First-principles data

| compound | symmetry | case | theory | remark | result |
|---|---|---|---|---|---|
| bixbyite In2O3 | Ia-3 | Ga on In's site next to Mg on In's site, charge 0, spin 1/2, on the In site with 6 O at a mean 2.18 Å and the In site with 6 O at a mean 2.19 Å, about C1 symmetry | r2SCAN on HSE06 geometries | a lower, rearranged state exists | total spin-up minus spin-down population of the Ga atoms -0.01 electrons; total spin-up minus spin-down population of the In atoms -0.01 electrons; total spin-up minus spin-down population of the Mg atoms -0.01 electrons; total spin-up minus spin-down population of the O atoms 1.03 electrons |
| reaction of IrF6 with CH3SH to form Ir(CH3S)F5 and HF in the gas phase | - | - | ωB97X-D3(BJ) | - | d(Ir-F) for the reacting bond of reactant 1 1.83 Å; Mayer bond order (MBO) of the reactive Ir–F bond in the first reactant 0.96; atomic charge of Ir in the first reactant from Hirshfeld population analysis 0.87 e; bond distance d(H–S) (reactant 2, reacting bond) 1.34 Å; BO_Mayer(H–S) of the reacting bond in reactant 2 0.98 |
| gas-phase TS for protolytic formation of Ga(C2H5)F2 from Ga(C2H5)2F and HF with release of C2H6 | - | on the S = 0 spin surface | ωB97X-D3(BJ) | - | absolute value of the imaginary frequency 1001 cm^-1; Hirshfeld group charge Q of the atoms originating from the first reactant 0.09 e |
| Al at the Ir(111)/bilayer graphene coincidence interface | - | most stable site, solute coverage 1 atom/0.83 nm², coincidence of 13:16 surface cells, twist angle 13.9°, in-plane strain in graphene of -0.5% and -0.5% | r2SCAN+rVV10 | an idealized interface, with no sites tried inside the graphene | distance between the aluminum solute and its closest iridium neighbor 2.72 Å; distance between the aluminum solute and its closest carbon neighbor 3.56 Å; net Bader charge of the Al solute 2.02 e; Voronoi cell volume of the Al solute 17.9 Å^3 |
| cubic gallium phosphide | - | oxygen–oxygen defect pair (O_P–O_P), charge state -2, C1 symmetry | HSE06 at r2SCAN's lattice | the cell may be too small | length of the shortest O–Ga bond at the defect center in a supercell of 64 lattice sites with single-k-point sampling 1.864 Å; mean distance from O to 3 Ga neighbours for the defect's O with the longer distance to its nearest Ga, 64-site cell, one k-point 1.972 Å |
| zincblende aluminum arsenide | F-43m | vacancy–indium defect pair (V_Al–In_Al), most stable configuration on the diffusion path | r2SCAN | a rival form or path lies close; not checked against measurements | lowest principal value of the elastic dipole tensor for q = -3, E_F = E_VBM (positive = expansive) -0.4 eV; P_2 (principal elastic dipole components ordered P_1 ≤ P_2 ≤ P_3, positive = expansive), q = -3, E_F = E_VBM 0.4 eV; largest eigenvalue of the defect force-dipole tensor at charge -3, with the Fermi level at the valence band edge (positive when the defect expands the lattice) 1.0 eV |
| bilayer of ZrSSe (S-Zr-Se from the bottom) in AbC CaB stacking | - | atomic planes listed from the bottom, A/B/C for anions and a/b/c for cations | HSE06-D3(BJ) on r2SCAN+rVV10 geometries | not checked against measurements; sensitive to the layer spacing, which this method didn't relax | ΔE relative to AbC AbC stacking 127.13 meV per unit cell |
| a-In-Sn-Zn-O (In:Sn:Zn = 1:1:1) containing an H_i defect | - | sample-averaged, E_F = CBM, ½H2 reference | DD-PBE0 | a learned potential made the glass; not checked against measurements | ΔE_f of the most stable configuration among the sites, q = +1 -1.18 eV; ΔE_f(q = -1) at the lowest-energy site, with q = -1 limited to the hydride 0.67 eV |
| reaction Ru(CH2CHCHCH2)(PhEt)* → Ru(cyclo[C(CHCH3)CHCHCHCHCH])(CH2CHCHCH2)* + H* on Ru(10-11) | - | PhEt: ethylbenzene | RPBE//rev-vdW-DF2 | - | E_a,app (from the gas-phase reactant) -1.08 eV |
| ZnF2(101) | - | top Zn atom (originally bonded to 5 F) carrying 1 CH3 (the surface has 1 F fewer), 1.32 nm² cell | r2SCAN+rVV10 | - | atoms-in-molecules (AIM) Bader charge of Zn 1.20 e; summed ligand Bader charge -0.38 e; displacement of the Zn atom toward the vacuum 0.30 Å; bond length from the Zn atom to its nearest bonded surface atom 1.99 Å; CN of Zn to the surface (remaining bonds, excluding ligands) 3 |
| missing Ge atom close to the GeO2/Ge(001) heterointerface | - | d = 5.1 Å into Ge from interface 1, 4 bonded Ge neighbours | r2SCAN | one site in one model; one charge is only metastable; not converged with the cell's size; the same calculation in HSE06 missed its lab check | thermodynamic charge-state transition energy (0/-1) from the top of the germanium valence band -0.05 eV; thermodynamic charge-state transition energy (-2/-3) from the top of the germanium valence band 0.59 eV |
| hydroxylated α-Al2O3(0001), with 15.3 bridging OH per nm² | - | surface O atom (bonded to 2 Al, and to Ga of the adsorbate; level with the adsorbate-free surface's top heavy atom; one of 2 alike) beside the adsorbed product of the step O-H* + O-GaMe2* → (O)2GaMe* + CH4 (earlier: GaMe3 binds at O-H and loses Me as CH4), coverage 0.73 per nm² | r2SCAN ΔSCF on r2SCAN+rVV10 geometries | its lab check passed, but had no case like this; the product may have lower forms | O 1s core-level binding energy (CLBE, from the surface's pre-adsorption vacuum level, aligned to one measured peak) 534.01 eV; O 1s CLS relative to the substrate component -0.23 eV; initial-state O 1s chemical shift referenced to the substrate signal -0.41 eV; O 1s XPS shift due to final-state effects, measured from the substrate's own peak 0.18 eV |